Simulation summary

Compound & Symmetry & Case & Theory & Remark & Eb to the dislocation (Eb > 0 attractive), EF − E_VBM = 0.42 eV [eV] & Eb to the dislocation (Eb > 0 attractive), EF − E_VBM = 1.27 eV [eV] \\
\hline
GaAs & F4̄3m, No. 216 & Ga-site Be in the core of the 30° Ga-core Shockley partial, Burgers vector 1/6⟨112⟩, line along ⟨110⟩, glide plane (111), core structure: glide set, with its core atoms paired along the line, one defect per 16.0 Å of line & HSE06 on r2SCAN geometries & the same calculation in r2SCAN missed its lab check in Si; includes the potential of a charged line, which depends on the cell & 0.72 & -0.10 \\